## SrIrSn2Ge (I4mm)
r²SCAN results
dNN(Ir–Ge): 2.36 Å
dNN(Ir–Sn): 2.64 Å
dNN(Sr–Ge): 3.43 Å

## tetragonal Ge1 Ni14 V1 (P4/mmm)
r²SCAN results
shortest Ni–Ni distance: 2.46 Å
dNN(Ni–Ge): 2.48 Å
dNN(V–Ni): 2.48 Å

## orthorhombic Cu1 Ga1 Zn3 (Cmcm)
r²SCAN results
dNN(Cu–Ga): 2.48 Å
dNN(Cu–Zn): 2.52 Å

## cubic K2 O6 Pu1 Y1 (Fm-3m)
r²SCAN+U results
dNN(Pu–O): 2.00 Å
dNN(Y–O): 2.24 Å
dNN(K–O): 3.00 Å